First-principles data

Calculations on the (10-10) surface of CdCN2 (R-3m) (5.1 Å film) with r2SCAN meta-GGA yield a mean distance to the nearest neighbour of 1.449 Å, a distance between the film's outermost nuclei of 4.032 Å and a shortest distance between two atoms of 1.179 Å. With HSE06+D3, we obtain for a sheet of Mo2SSe3 (Pmc21) (1 layer) a mean distance to the nearest neighbour of 2.445 Å, a height between the outermost atoms of 3.358 Å, a lattice constant a of 3.233 Å and a lattice constant b of 5.595 Å. With HSE06 hybrid DFT, we obtain for the (110) surface of LiCN (Pnma) (10.1 Å film) a mean distance to the nearest neighbour of 1.448 Å, a distance between the film's outermost nuclei of 9.316 Å and a shortest distance between two atoms of 1.160 Å. Calculations on a (110) thin film of FeSi2 (about 8 Å thick, with Cr for the outermost Fe) with DFT (PBEsol) (remark: doubtful) yield a mean distance to the nearest neighbour of 2.352 Å, a height between the outermost atoms of 6.554 Å and a distance from a replaced site to the nearest atom of the rest of the film of 2.432 Å. With DFT (PBEsol), we obtain for a (001) thin film of La4GeSb (about 9 Å thick (on the ordered crystal's own axes), with P for the outermost Sb) a mean distance to the nearest neighbour of 2.906 Å, a height between the outermost atoms of 6.436 Å and a distance from a replaced site to the nearest atom of the rest of the film of 2.811 Å. Calculations on Nb4W5Mo(101) (P4/mmm, #123) (12.5 Å film) with r2SCAN meta-GGA yield a mean distance to the nearest neighbour of 2.692 Å, a distance between the film's outermost nuclei of 11.81 Å and a shortest distance between two atoms of 2.516 Å. With r2SCAN meta-GGA, we obtain for Au5Ag4(100) (I4/mmm, #139) (13.0 Å film) a mean distance to the nearest neighbour of 2.844 Å, a distance between the film's outermost nuclei of 11.62 Å and a shortest distance between two atoms of 2.807 Å. Calculations on the (101) surface of Hf5PtZn4 (P4/mmm) (6.5 Å film) with r2SCAN meta-GGA yield a mean distance to the nearest neighbour of 2.749 Å, a distance between the film's outermost nuclei of 6.362 Å and a shortest distance between two atoms of 2.627 Å.